First-principles data

compound & case & method & result \\
\hline
alpha-alumina & interstitial tungsten atom, net charge +2, spin quantum number 1, approx. S$_{6}$ local symmetry & DFT-HSE06 & net unpaired spin on all aluminum atoms combined 0.06 electrons; net unpaired spin on all oxygen atoms combined 0.50 electrons; net unpaired spin on all tungsten atoms combined 1.45 electrons \\
AlN (aluminum nitride) & complex of zinc substituting for aluminum and zinc substituting for aluminum, net charge +1, electron spin 3/2, roughly Cs local symmetry & DD-PBE0 on HSE06 geometries & net unpaired spin on all aluminum atoms combined 0.00 electrons; net unpaired spin on all nitrogen atoms combined 2.82 electrons; net unpaired spin on all zinc atoms combined 0.18 electrons \\